Calculated properties

Na₂Mg₂RuH₈ (Pbam) by r2SCAN meta-GGA → magnitude of the Mg quadrupole coupling constant 4.09 MHz, highest pure quadrupole resonance frequency of magnesium 1.22 MHz, V_zz at the Ru nucleus 4.67 ×10²¹ V/m², EFG asymmetry (Ru) 0.41, magnitude of the Ru quadrupole coupling constant 51.9 MHz, highest pure quadrupole resonance frequency of ruthenium 15.1 MHz
BaPdGa (Pbcm) by r2SCAN meta-GGA → magnitude of the Pd quadrupole coupling constant 161 MHz, highest pure quadrupole resonance frequency of palladium 47.6 MHz, V_zz at the Ga nucleus -6.26 ×10²¹ V/m², EFG asymmetry (Ga) 0.47, magnitude of the Ga quadrupole coupling constant 25.9 MHz, highest pure quadrupole resonance frequency of gallium 13.4 MHz